DFT results

La5PbSiO12 in C2 was studied in GGA-PBEsol (remark: doubtful: the cell and its end members may not have kept one structure), where its energy of mixing from La5Pb2O12 and La5Si2O12 in the C2/m structure equals -12.41 meV/atom.